Computed values

- ordered Ag₂ZnSiSe₁.₅S₂.₅ [P1, triclinic], +1.5% uniaxial strain along [100]: evGW@r²SCAN theoretical E_g (direct) 2.826 eV